At the DFT-r2SCAN level, substitutional Ce on the In site in InAl₃P₄ (space group P-43m, #215) (chemically ordered alloy) shows a number of unpaired electrons per defect of charge +1 of 0.0, a number of unpaired electrons per defect of charge 0 of 1 and a Ce site-projected magnetic moment inside the PAW augmentation sphere, defect charge 0 of 0.94 μB. At the DFT-r2SCAN level, the Ta interstitial in zircon (ZrSiO₄) (remark: the spin is unsure; a lower state may be missing) shows a number of unpaired electrons per defect of charge +5 of 0.0, a number of unpaired electrons per defect of charge +4 of 1, a number of unpaired electrons per defect of charge +2 of 1, a number of unpaired electrons per defect of charge 0 of 1, a number of unpaired electrons per defect of charge -1 of 0.0 and a number of unpaired electrons per defect of charge -2 of 1. According to DFT-r2SCAN, substitutional Ca on the Al site in alpha-AlF₃ has a number of unpaired electrons per defect of charge 0 of 1 and a number of unpaired electrons per defect of charge -1 of 0.0. According to DFT-r2SCAN, substitutional vanadium on the Al site in YAG (Y₃Al₅O₁₂) (space group Ia-3d, #230) (lattice site of multiplicity 16 and Wyckoff letter a, bonded to 6 O, bond lengths averaging 1.92 Å) has a number of unpaired electrons per defect of charge +2 of 0.0, a number of unpaired electrons per defect of charge +1 of 1, a number of unpaired electrons per defect of charge 0 of 2, a number of unpaired electrons per defect of charge -1 of 3, a V site-projected magnetic moment inside the PAW augmentation sphere, defect charge +1 of 0.98 μB and a V site-projected magnetic moment inside the PAW augmentation sphere, defect charge 0 of 1.82 μB. According to DFT-r2SCAN, substitutional Mn on the Ti site in rhombohedral BaTiO₃ (space group R3m, #160) has a number of unpaired electrons per defect of charge +2 of 1, a number of unpaired electrons per defect of charge +1 of 2, a number of unpaired electrons per defect of charge 0 of 3, a number of unpaired electrons per defect of charge -1 of 4, a number of unpaired electrons per defect of charge -2 of 5 and a Mn site-projected magnetic moment inside the PAW augmentation sphere, defect charge +2 of 1.31 μB. At the DFT-r2SCAN level, substitutional Pt on the Ga site in zinc-blende GaP (remark: the spin is unsure) shows a number of unpaired electrons per defect of charge +1 of 0.0, a number of unpaired electrons per defect of charge 0 of 1, a number of unpaired electrons per defect of charge -2 of 1, a number of unpaired electrons per defect of charge -3 of 0.0, a Pt site-projected magnetic moment inside the PAW augmentation sphere, defect charge 0 of 0.32 μB and a Pt site-projected magnetic moment inside the PAW augmentation sphere, defect charge -2 of 0.32 μB. At the DFT-r2SCAN level, substitutional C on the Y site in orthorhombic YF₃ (space group Pnma, #62) (remark: the spin is unsure) shows a number of unpaired electrons per defect of charge +1 of 0.0, a number of unpaired electrons per defect of charge -1 of 0.0, a number of unpaired electrons per defect of charge -2 of 1, a number of unpaired electrons per defect of charge -3 of 2, a number of unpaired electrons per defect of charge -4 of 1 and a number of unpaired electrons per defect of charge -5 of 0.0. According to r2SCAN+rVV10, B on Mo's site in 2H-MoTe2 (space group P63/mmc) (remark: the spin is unsure; a lower state may be missing) has a number of unpaired electrons per defect of charge -2 of 1 and a B site-projected magnetic moment inside the PAW augmentation sphere, defect charge -2 of 0.00 μB. According to DFT-r2SCAN, interstitial Si in cubic La2O3 (space group Ia-3) (remark: a lower state may be missing) has a number of unpaired electrons per defect of charge +4 of 0.0 and a number of unpaired electrons per defect of charge +3 of 1. According to DFT-r2SCAN, Li on Zr's site in ZrO2 (space group P42/nmc) (remark: the spin is unsure) has a number of unpaired electrons per defect of charge +3 of 2, a number of unpaired electrons per defect of charge +1 of 0.0 and a number of unpaired electrons per defect of charge 0 of 1. According to DFT-r2SCAN, the P interstitial in MgZn₃Se₄ (space group P-43m, #215) (chemically ordered alloy) (remark: the spin is unsure; a lower state may be missing) has a number of unpaired electrons per defect of charge +1 of 0.0, a number of unpaired electrons per defect of charge 0 of 1, a number of unpaired electrons per defect of charge -1 of 0.0 and a P site-projected magnetic moment inside the PAW augmentation sphere, defect charge 0 of 0.27 μB. According to DFT-r2SCAN, Au on La's site in rhombohedral LaAlO3 (space group R-3c) (remark: the spin is unsure; a lower state may be missing) has a number of unpaired electrons per defect of charge +1 of 1 and a number of unpaired electrons per defect of charge 0 of 0.0. According to r2SCAN+rVV10, I on Sb's site in Al2SbAs (space group P-4m2) (an ordered alloy) has a number of unpaired electrons per defect of charge +2 of 0.0, a number of unpaired electrons per defect of charge +1 of 1, a number of unpaired electrons per defect of charge 0 of 0.0 and an I site-projected magnetic moment inside the PAW augmentation sphere, defect charge +1 of 0.00 μB. According to DFT-r2SCAN, substitutional Ir on the Y site in bixbyite Y₂O₃ (lattice site of multiplicity 8 and Wyckoff letter a, bonded to 6 O, bond lengths averaging 2.28 Å) (remark: the spin is unsure) has a number of unpaired electrons per defect of charge -3 of 1. At the DFT-r2SCAN level, Nb on Ge's site in alpha-quartz GeO2 (space group P3121) (remark: the spin is unsure) shows a number of unpaired electrons per defect of charge +1 of 0.0, a number of unpaired electrons per defect of charge 0 of 1 and a number of unpaired electrons per defect of charge -1 of 0.0. At the DFT-r2SCAN level, substitutional Au on the Ca site in fluorite CaF₂ (remark: the spin is unsure) shows a number of unpaired electrons per defect of charge +3 of 0.0, a number of unpaired electrons per defect of charge 0 of 1, a number of unpaired electrons per defect of charge -1 of 0.0, a number of unpaired electrons per defect of charge -3 of 0.0 and an Au site-projected magnetic moment inside the PAW augmentation sphere, defect charge 0 of 0.68 μB.